DFT results

- Pt2SbTe3(001) (C2/m), slab: large: RPBE RPBE-calculated carbon adsorption energy ΔE_C* 4.60 eV, *CH3 adsorption energy ΔE from RPBE 0.87 eV, RPBE-calculated ΔE_ads(C) − ΔE_ads(CH3) 3.73 eV
- Al4InN5 (Pna2_1): HSE06 E_f -1.18 eV/atom
- Cs3Ta2As4O12Cl (P-1): r2SCAN incompressibility 22 GPa
- Ho2O9Se3 (P6_3/m): HSE06 (remark: 4f levels left out) calculated minimum direct energy gap 6.33 eV
- PbB2O4 (Pccn): r2SCAN crystal density 5.74 g/cm³, formation energy ΔE_cp relative to the most competing phases 30 meV atom⁻¹, cohesive energy E_c 6.03 eV/atom; vs experiment: PbB2O4 (phase not stated): density 5.598 g/cm³ (293 K, anhydrous)
- Zr25Pd27Sn26 (R3): r2SCAN (remark: the magnetic order is undecided) net spin moment 0.00 Bohr magnetons per atom
- Be2CaF6H6N2 (P-3): HSE06 calculated minimum direct energy gap 8.80 eV
- NbRu2Y(210) (Fm-3m): r2SCAN workfunction 3.44 eV